DFT results

Compound & Symmetry & Functional & Remark & Harmonic average of the effective mass of holes over crystal directions [mₑ] \\
\hline
HfSiC2 & R3m & DFT (PBE) & doubtful & 1.163 \\